crystal	space group	method	average interband dielectric loss factor ε″ over the 800–2500 nm band
Tm3Cu4Sn4	C2/m	r²SCAN	21